| Formula | Symmetry | Theory | ε_∞ (r2SCAN) |
|---|---|---|---|
| BiMg2VO6 | Pnma | r2SCAN | 3.77 |
| Zr3SiO8 | P-43m | r2SCAN | 4.67 |
| CaSc2Se4 | Fd-3m | r2SCAN | 6.05 |
| Ca2La2MgTi3O12 | P1 | r2SCAN | 5.11 |
| MgZnTi2O6 | R3 | r2SCAN | 4.86 |
| Na6TeO6 | R-3 | r2SCAN | 2.77 |
| Ag2SbSe3 | C2/m | r2SCAN | 14.47 |
| Al6Ge5 | R-3c | r2SCAN | 27.41 |
| K2MgTe2 | Ibam | r2SCAN | 3.92 |
| Sr2SiS4 | P21/m | r2SCAN | 4.37 |
| Ba2SiTe4 | P2_1/m | r2SCAN | 6.48 |
| chalcopyrite BeGeAs2 | - | r2SCAN | 11.14 |